{"formula": "Nb2Pd9Sb", "sg": "P4/mmm, no. 123", "xc": "DFT (r2SCAN)", "electronic DOS in a window of about ±0.4 eV centered on the Fermi energy [states/eV per atom]": 0.642}
{"formula": "CuNi3Sn2Sb", "sg": "Cm, no. 8", "xc": "DFT-PBEsol", "electronic DOS in a window of about ±0.4 eV centered on the Fermi energy [states/eV per atom]": 0.465}
{"formula": "Nb12AlSi5C6", "sg": "P-62m", "xc": "vdW-DF-C09", "remark": "doubtful: the average over energy may be far from the value at the Fermi level itself, and can even change the other way", "electronic DOS in a window of about ±0.4 eV centered on the Fermi energy [states/eV per atom]": 0.393}
{"formula": "ZrTiPd2", "sg": "P4/mmm, no. 123", "xc": "optB88-vdW", "electronic DOS in a window of about ±0.4 eV centered on the Fermi energy [states/eV per atom]": 1.121}
{"formula": "LiSr3Ru2O9", "sg": "P-3, no. 147", "xc": "hybrid DFT (HSE06)", "electronic DOS in a window of about ±0.4 eV centered on the Fermi energy [states/eV per atom]": 0.413}
{"formula": "Hf6NiSi2", "sg": "P-62m", "case": "Al substituting for Si, 1 in 6", "xc": "DFT (r2SCAN)", "electronic DOS in a window of about ±0.4 eV centered on the Fermi energy [states/eV per atom]": 0.788}
{"formula": "SrNi12B6", "sg": "R-3m", "xc": "BEEF-vdW", "electronic DOS in a window of about ±0.4 eV centered on the Fermi energy [states/eV per atom]": 0.522}
{"formula": "Ca2Au3InAl4", "sg": "P-4m2, no. 115", "case": "indium-site germanium (Ge_In), 1 in 4", "xc": "WC", "electronic DOS in a window of about ±0.4 eV centered on the Fermi energy [states/eV per atom]": 0.397}
{"formula": "Pd3Al", "sg": "P4/mbm, no. 127", "case": "aluminum-site silicon (Si_Al), 1 in 8", "xc": "HISS", "electronic DOS in a window of about ±0.4 eV centered on the Fermi energy [states/eV per atom]": 0.263}
{"formula": "La5Ir2Sn", "sg": "Fmmm, no. 69", "xc": "vdW-DF-cx", "electronic DOS in a window of about ±0.4 eV centered on the Fermi energy [states/eV per atom]": 0.963}
{"formula": "Ti2W", "sg": "I4/mmm, no. 139", "case": "neutral tungsten-site vacancy (V_W), 27-atom cell", "xc": "DFT (r2SCAN)", "electronic DOS in a window of about ±0.4 eV centered on the Fermi energy [states/eV per atom]": 1.490}
{"formula": "SrMg6Zn4", "sg": "P-6m2", "case": "Pb substituting for Mg (12-fold site), 1 in 18", "xc": "r2SCAN+SOC", "electronic DOS in a window of about ±0.4 eV centered on the Fermi energy [states/eV per atom]": 0.341}
{"formula": "Ta3WO6", "sg": "R3", "case": "Zr substituting for Ta (site 3 of 3), 1 in 12", "xc": "hybrid DFT (HSE06)", "remark": "doubtful: the cells may differ in a second way, such as a distortion that only some of them made, so their differences needn't come from the stated change", "electronic DOS in a window of about ±0.4 eV centered on the Fermi energy [states/eV per atom]": 0.173}
{"formula": "Sc8Si3Te4Se", "sg": "R-3m, no. 166", "case": "neutral scandium-site vacancy (V_Sc) (next to 1 Se, 2 Si and 3 Te), 32-atom cell", "xc": "DFT (r2SCAN)", "electronic DOS in a window of about ±0.4 eV centered on the Fermi energy [states/eV per atom]": 0.256}
{"formula": "TiNi4Au", "sg": "F-43m", "case": "neutral Ni-on-Ti antisite, 24-atom cell", "xc": "DFT (r2SCAN)", "electronic DOS in a window of about ±0.4 eV centered on the Fermi energy [states/eV per atom]": 0.858, "spin polarization near the Fermi level [%]": -36.16, "net spin magnetic moment per cell [Bohr magnetons]": 5.849, "largest local magnetic moment (spin contribution) [Bohr magnetons]": 0.864}
{"formula": "Ti2Pt3Cu3", "sg": "R32", "case": "Pd substituting for Pt, 1 in 12", "xc": "hybrid DFT (HSE06)", "electronic DOS in a window of about ±0.4 eV centered on the Fermi energy [states/eV per atom]": 0.307}
{"formula": "Au5Ag2Zn5", "sg": "C2/m, no. 12", "xc": "optB88-vdW", "electronic DOS in a window of about ±0.4 eV centered on the Fermi energy [states/eV per atom]": 0.287}
{"formula": "L12 Pt3In", "case": "indium-site niobium (Nb_In), 1 in 8", "xc": "r2SCAN+SOC", "electronic DOS in a window of about ±0.4 eV centered on the Fermi energy [states/eV per atom]": 0.571}
{"formula": "Fe2Co3Pd", "sg": "P3m1, no. 156", "case": "cobalt-site nickel (Ni_Co) (site 3 of 3), 16.7% Ni", "xc": "WC", "electronic DOS in a window of about ±0.4 eV centered on the Fermi energy [states/eV per atom]": 1.224, "spin polarization near the Fermi level [%]": -35.71, "net spin magnetic moment per cell [Bohr magnetons]": 19.26, "largest local magnetic moment (spin contribution) [Bohr magnetons]": 2.610}
{"formula": "diplatinum silicide (Pt2Si)", "sg": "P31m, no. 157", "case": "silicon-site chromium (Cr_Si) (site 1 of 2), 1 in 9", "xc": "MS-B86bl", "electronic DOS in a window of about ±0.4 eV centered on the Fermi energy [states/eV per atom]": 0.329, "spin polarization near the Fermi level [%]": 27.89, "net spin magnetic moment per cell [Bohr magnetons]": 2.796, "largest local magnetic moment (spin contribution) [Bohr magnetons]": 2.716}
{"formula": "RuIrCo", "sg": "I4mm, no. 107", "case": "ruthenium-site indium (In_Ru), 1 in 9", "xc": "DFT (r2SCAN)", "electronic DOS in a window of about ±0.4 eV centered on the Fermi energy [states/eV per atom]": 1.074, "spin polarization near the Fermi level [%]": -15.08, "largest local magnetic moment (spin contribution) [Bohr magnetons]": 1.883}
{"formula": "Ni2AgCuAl6", "sg": "P3m1, no. 156", "case": "neutral nickel-site vacancy (V_Ni) (site 1 of 2), 40-atom cell", "xc": "DFT (r2SCAN)", "electronic DOS in a window of about ±0.4 eV centered on the Fermi energy [states/eV per atom]": 0.204}
{"formula": "BaPdAg", "sg": "P-6m2, no. 187", "case": "silver-site cadmium (Cd_Ag), 1 in 12", "xc": "r2SCAN+D3(BJ)", "electronic DOS in a window of about ±0.4 eV centered on the Fermi energy [states/eV per atom]": 0.347}
{"formula": "Pd5SnSe", "sg": "P4/mmm, no. 123", "case": "neutral antisite tin on the palladium sublattice (Sn_Pd) (11-fold site), 28-atom cell", "xc": "SG4", "electronic DOS in a window of about ±0.4 eV centered on the Fermi energy [states/eV per atom]": 0.534}
{"formula": "Ti3TaPt2Al6", "sg": "Imm2, no. 44", "case": "neutral antisite titanium on the aluminum sublattice (Ti_Al) (site 4 of 6), 24-atom cell", "xc": "DFT-PBEsol", "remark": "doubtful: the average over energy may be far from the value at the Fermi level itself, and can even change the other way", "electronic DOS in a window of about ±0.4 eV centered on the Fermi energy [states/eV per atom]": 0.723}
{"formula": "La2AuCu2", "sg": "P4/mbm, no. 127", "case": "neutral copper-site vacancy (V_Cu), 30-atom cell", "xc": "DFT (r2SCAN)", "electronic DOS in a window of about ±0.4 eV centered on the Fermi energy [states/eV per atom]": 0.767}
{"formula": "CaPd2Sn", "sg": "P6_3/mmc, no. 194", "case": "tin-site germanium (Ge_Sn), 1 in 8", "xc": "DFT (r2SCAN)", "electronic DOS in a window of about ±0.4 eV centered on the Fermi energy [states/eV per atom]": 0.477}
{"formula": "Ba3LaFe2O9", "sg": "P-3m1, no. 164", "xc": "LDA+U", "electronic DOS in a window of about ±0.4 eV centered on the Fermi energy [states/eV per atom]": 0.278, "spin polarization near the Fermi level [%]": 42.82, "largest local magnetic moment (spin contribution) [Bohr magnetons]": 3.316}
{"formula": "TaW2CrN4", "sg": "P1", "case": "neutral W vacancy (site 1 of 2), 32-atom cell", "xc": "DFT (r2SCAN)", "electronic DOS in a window of about ±0.4 eV centered on the Fermi energy [states/eV per atom]": 0.315, "spin polarization near the Fermi level [%]": -7.02, "net spin magnetic moment per cell [Bohr magnetons]": 0.420, "largest local magnetic moment (spin contribution) [Bohr magnetons]": 2.516}
{"formula": "TiClI2", "sg": "Ama2", "case": "neutral Cl vacancy, 32-atom cell", "xc": "DFT (r2SCAN)", "electronic DOS in a window of about ±0.4 eV centered on the Fermi energy [states/eV per atom]": 0.404, "spin polarization near the Fermi level [%]": 88.66, "net spin magnetic moment per cell [Bohr magnetons]": 8.999, "largest local magnetic moment (spin contribution) [Bohr magnetons]": 1.056}
{"formula": "Ni2AgIn3", "sg": "Cmmm, no. 65", "case": "silver-site gold (Au_Ag), 1 in 6", "xc": "DFT (r2SCAN)", "electronic DOS in a window of about ±0.4 eV centered on the Fermi energy [states/eV per atom]": 0.440}
{"formula": "HfMoCN", "sg": "P31m, no. 157", "case": "molybdenum-site tungsten (W_Mo) (3-fold site), 1 in 9", "xc": "DFT-PBEsol", "electronic DOS in a window of about ±0.4 eV centered on the Fermi energy [states/eV per atom]": 0.428}